1. Nb2V4W5 in #2: r2SCAN meta-GGA ε″ (interband, 3 eV) 19, ε″ (interband, 5 eV) 19
2. ZrPtSb in Pnma: r2SCAN meta-GGA ε″ (interband, 0.5 eV) 37, ε″ (interband, 0.75 eV) 28, ε″ (interband, 1 eV) 22, ε″ (interband, 1.25 eV) 22, ε″ (interband, 1.5 eV) 24, ε″ (interband, 2 eV) 20
3. Ta5Nb4Ir in #123: r2SCAN meta-GGA ε″ (interband, 0.5 eV) 107, ε″ (interband, 0.75 eV) 55, ε″ (interband, 1 eV) 39, ε″ (interband, 1.25 eV) 34, ε″ (interband, 1.5 eV) 27, ε″ (interband, 2 eV) 18
4. Ta2V3Cr in #166: r2SCAN meta-GGA ε″ (interband, 0.5 eV) 52, ε″ (interband, 0.75 eV) 40, ε″ (interband, 1 eV) 36, ε″ (interband, 1.25 eV) 38, ε″ (interband, 1.5 eV) 39, ε″ (interband, 2 eV) 41
5. Zr6IrGa2 in P-62m: r2SCAN meta-GGA ε″ (interband, 3 eV) 14, ε″ (interband, 5 eV) 10
6. YRu6P4 in #187: r2SCAN meta-GGA ε″ (interband, 0.5 eV) 38, ε″ (interband, 0.75 eV) 46, ε″ (interband, 1 eV) 27, ε″ (interband, 1.25 eV) 30, ε″ (interband, 1.5 eV) 27, ε″ (interband, 2 eV) 21
7. Ni3Cu in #65: r2SCAN meta-GGA ε″ (interband, 0.5 eV) 60, ε″ (interband, 0.75 eV) 39, ε″ (interband, 1 eV) 33, ε″ (interband, 1.25 eV) 26, ε″ (interband, 1.5 eV) 21, ε″ (interband, 2 eV) 18
8. Y2CoPtSi4 in #38: r2SCAN meta-GGA ε″ (interband, 3 eV) 12, ε″ (interband, 5 eV) 9.4
9. Y5Zn2Sn in #140: r2SCAN meta-GGA ε″ (interband, 0.5 eV) 64, ε″ (interband, 0.75 eV) 48, ε″ (interband, 1 eV) 43, ε″ (interband, 1.25 eV) 28, ε″ (interband, 1.5 eV) 18, ε″ (interband, 2 eV) 10
10. ZnIn6Sn in C2/m: r2SCAN meta-GGA ε″ (interband, 0.5 eV) 182, ε″ (interband, 0.75 eV) 73, ε″ (interband, 1 eV) 45, ε″ (interband, 1.25 eV) 44, ε″ (interband, 1.5 eV) 43, ε″ (interband, 2 eV) 18
11. CaY2InN in #123: r2SCAN meta-GGA ε″ (interband, 3 eV) 13, ε″ (interband, 5 eV) 6.8
12. CaLaBi6 in P4/mmm: r2SCAN+rVV10 ε″ (interband, 0.5 eV) 67, ε″ (interband, 0.75 eV) 50, ε″ (interband, 1 eV) 37, ε″ (interband, 1.25 eV) 39, ε″ (interband, 1.5 eV) 35, ε″ (interband, 2 eV) 21
13. VMo15 in #65: r2SCAN meta-GGA ε″ (interband, 0.5 eV) 18, ε″ (interband, 0.75 eV) 20, ε″ (interband, 1 eV) 23, ε″ (interband, 1.25 eV) 25, ε″ (interband, 1.5 eV) 29, ε″ (interband, 2 eV) 30
14. Ca3Pd2Bi3 in #63: r2SCAN+rVV10 ε″ (interband, 3 eV) 11, ε″ (interband, 5 eV) 7.1
15. Cu3GeSeS3 in #8: r2SCAN meta-GGA ε″ (interband, 3 eV) 3.4, ε″ (interband, 5 eV) 6.6
16. ScAg2In4 in #123: r2SCAN meta-GGA ε″ (interband, 3 eV) 17, ε″ (interband, 5 eV) 4.4
17. BaMgIn3 in #107: r2SCAN meta-GGA ε″ (interband, 0.5 eV) 44, ε″ (interband, 0.75 eV) 38, ε″ (interband, 1 eV) 25, ε″ (interband, 1.25 eV) 33, ε″ (interband, 1.5 eV) 30, ε″ (interband, 2 eV) 22
18. ordered RhSb0.5As0.5 in #26: r2SCAN meta-GGA ε″ (interband, 0.5 eV) 45, ε″ (interband, 0.75 eV) 39, ε″ (interband, 1 eV) 25, ε″ (interband, 1.25 eV) 21, ε″ (interband, 1.5 eV) 20, ε″ (interband, 2 eV) 21
19. LaYAgIn in #216: r2SCAN meta-GGA ε″ (interband, 0.5 eV) 28, ε″ (interband, 0.75 eV) 69, ε″ (interband, 1 eV) 29, ε″ (interband, 1.25 eV) 26, ε″ (interband, 1.5 eV) 23, ε″ (interband, 2 eV) 16
20. CaPdAlGe2 in #119: r2SCAN meta-GGA ε″ (interband, 3 eV) 18, ε″ (interband, 5 eV) 9.2
21. La7Al in #225: r2SCAN meta-GGA ε″ (interband, 3 eV) 8.5, ε″ (interband, 5 eV) 5.2
22. CuSn2 in #62: r2SCAN meta-GGA ε″ (interband, 0.5 eV) 152, ε″ (interband, 0.75 eV) 107, ε″ (interband, 1 eV) 83, ε″ (interband, 1.25 eV) 62, ε″ (interband, 1.5 eV) 45, ε″ (interband, 2 eV) 26
23. TiPt4Al3 in #51: r2SCAN meta-GGA ε″ (interband, 0.5 eV) 77, ε″ (interband, 0.75 eV) 49, ε″ (interband, 1 eV) 42, ε″ (interband, 1.25 eV) 33, ε″ (interband, 1.5 eV) 27, ε″ (interband, 2 eV) 20
24. Ca3AuIn3Si2 in #189: r2SCAN meta-GGA ε″ (interband, 3 eV) 15, ε″ (interband, 5 eV) 4.9
25. LaMgRhSn2 in #129: r2SCAN meta-GGA ε″ (interband, 0.5 eV) 26, ε″ (interband, 0.75 eV) 16, ε″ (interband, 1 eV) 17, ε″ (interband, 1.25 eV) 19, ε″ (interband, 1.5 eV) 23, ε″ (interband, 2 eV) 19
26. BaSrIrGe in #160: r2SCAN+rVV10 ε″ (interband, 0.5 eV) 52, ε″ (interband, 0.75 eV) 25, ε″ (interband, 1 eV) 16, ε″ (interband, 1.25 eV) 12, ε″ (interband, 1.5 eV) 10, ε″ (interband, 2 eV) 9.2
27. Y2IrPd in Fm-3m: r2SCAN meta-GGA ε″ (interband, 0.5 eV) 15, ε″ (interband, 0.75 eV) 30, ε″ (interband, 1 eV) 23, ε″ (interband, 1.25 eV) 22, ε″ (interband, 1.5 eV) 25, ε″ (interband, 2 eV) 13
28. Ag5Ga4Sn in #12: r2SCAN meta-GGA ε″ (interband, 3 eV) 7.1, ε″ (interband, 5 eV) 3.4
29. Mg2Au6Al in #136: r2SCAN meta-GGA ε″ (interband, 0.5 eV) 146, ε″ (interband, 0.75 eV) 87, ε″ (interband, 1 eV) 65, ε″ (interband, 1.25 eV) 42, ε″ (interband, 1.5 eV) 28, ε″ (interband, 2 eV) 12
30. ScPt2Si2 in C2/m: r2SCAN meta-GGA ε″ (interband, 0.5 eV) 28, ε″ (interband, 0.75 eV) 30, ε″ (interband, 1 eV) 30, ε″ (interband, 1.25 eV) 26, ε″ (interband, 1.5 eV) 19, ε″ (interband, 2 eV) 15
31. WMo6Cr in P4/mmm: r2SCAN meta-GGA ε″ (interband, 3 eV) 24, ε″ (interband, 5 eV) 20
32. NbNi9Sn2 in #123: r2SCAN meta-GGA ε″ (interband, 0.5 eV) 46, ε″ (interband, 0.75 eV) 65, ε″ (interband, 1 eV) 67, ε″ (interband, 1.25 eV) 65, ε″ (interband, 1.5 eV) 44, ε″ (interband, 2 eV) 26